Simulation summary

Task: estimate the GGA-PBE result for the (100) surface of HfCoNiSi$_2$ in I-4m2, no. 119 (5.6 Å film).
Answer: density of states within about 0.2 eV of the Fermi level 0.994 states/eV per atom

Task: estimate the GGA-PBEsol result for the (100) surface of FeCoB2 in I-4m2 (5.8 Å film).
Answer: density of states within about 0.2 eV of the Fermi level 0.699 states/eV per atom, spin polarisation near the Fermi level -46.59 % and largest spin moment on one atom 1.841 μB

Task: estimate the r²SCAN result for the (10-10) surface of SrCaMg$_4$ in P6$_3$mc, no. 186 (16.5 Å film).
Answer: density of states within about 0.2 eV of the Fermi level 0.729 states/eV per atom

Q: What does GGA-PBE give for the (10-10) surface of NiAl in R-3m, no. 166 (8.7 Å film)?
A: The density of states within about 0.2 eV of the Fermi level is 0.590 states/eV per atom.